DFT results

Formula & Symmetry & System & Functional & Remark & Result \\
\hline
Sr2La2CoTe2O12 & R-3 & - & LDA+U & - & magnetization M 0.16 Bohr magnetons per atom \\
Au$_3$RbSi & R3m & - & r²SCAN & - & mean atomic volume 23.4 Å^3/atom \\
Al$_2$Fe$_3$Si & P6$_3$/mmc & - & r²SCAN+rVV10 & - & magnetization M 0.89 Bohr magnetons per atom \\
Hf$_5$Ru$_6$Sn(001) slab & Immm & 20.4 Å film & r²SCAN+SOC & - & WF 4.43 eV \\
In$_3$N$_7$Sc$_3$Y & Cm & neutral V$_\text{In}$ (site 1 of 3), 42-atom cell, from the pure elements & r²SCAN & - & formation energy 5.52 eV \\
Hf$_2$S & P$\bar{3}$m1 & - & r²SCAN+SOC & doubtful: it includes the strain energy of another functional's geometry & formation energy from the elements -1.15 eV per atom \\
MnN$_3$Zn$_2$(100) slab & Cmc2$_1$ & 14.1 Å film & r²SCAN+rVV10 & not the ground state & electron affinity 4.40 eV \\
Al$_3$Zn$_4$ & P6$_3$/m & neutral Al$_\text{Zn}$ (next to 3 Al and 9 Zn), 28-atom cell, Al-rich & DFT-LDA & doubtful: it includes the strain energy of another functional's geometry & formation energy 0.14 eV \\
CoF$_6$Os & R$\bar{3}$ & - & r²SCAN & - & highest spin magnetic moment among all atomic sites 2.711 μB \\
ordered ZnS$_{0.25}$Te$_{0.75}$(100) slab & I$\bar{4}$2m & 5.9 Å film & GGA-PBEsol & - & electron affinity 4.18 eV \\
Al$_2$NbO$_8$Ta & Cm & N$_\text{O}$ (site 8 of 8), 6.25% N & GGA-PBEsol & - & net spin magnetisation per cell 1 μB; highest spin magnetic moment among all atomic sites 0.518 μB \\
PbSe$_2$Sn$_2$Te(11$\bar{2}$0) slab & P3m1 & 6.5 Å film & HSE & - & ionization potential (IP) 4.72 eV \\
CdMgSTe & I2$_1$2$_1$2$_1$ & - & HSE & - & calculated largest eigenvalue gap in the neighborhood of the Fermi level 2.079 eV; calculated gap between the highest occupied and lowest unoccupied levels 2.079 eV \\
Ba2Pt5Ga4 & Fmmm & Si substituting for Ga, 1 in 12 & PET-OMAD-S (machine-learned potential) & - & substitution energy E$_{sub}$ -0.24 eV \\
GaPtV & I4mm & - & PET-OMat-S (machine-learned potential) & - & B$_0$ 175 GPa \\
As$_2$CuU(100) slab & P4/nmm & 7.8 Å film & r²SCAN & - & density of states within about 0.2 eV of the Fermi energy 0.618 states/eV per atom; spin polarization near the Fermi level 62.35 %; highest spin magnetic moment among all atomic sites 2.276 μB \\
Mo$_2$NdO$_8$Tl & P4/nnc & - & GGA-PBEsol & - & calculated largest eigenvalue gap in the neighborhood of the Fermi level 1.537 eV \\
MoRuGe & - & (11-20) film, about 8 Å thick (on the ordered crystal's own axes) & HSEsol & - & calculated band-gap energy 0.00 eV \\
CoRh$_3$Ru$_3$Ti & Pmm2 & - & GGA-PBEsol & - & magnetization M 0.14 Bohr magnetons per atom \\
Mg2ScSn3 & - & (100) film, about 9 Å thick ({110} on the underlying tetragonal axes) & r²SCAN & - & WF 3.89 eV \\
LaMgPd$_2$ & R$\bar{3}$m & neutral V$_\text{Pd}$, 64-atom cell & GGA-PBEsol & - & density of states within about 0.4 eV of the Fermi energy 0.480 states/eV per atom \\
Y4As3Sb & Cmmm & - & HSE & - & calculated band-gap energy 0.00 eV \\
Ge$_2$Hf$_2$Ni(010) slab & C2/m & 5.9 Å film & GGA-PBEsol & - & calculated band-gap energy 0.00 eV \\
CuNi$_4$Ta & F$\bar{4}$3m & Fe$_\text{Ni}$, 1 in 16 & SevenNet-0 (machine-learned potential) & - & substitution energy E$_{sub}$ 0.36 eV \\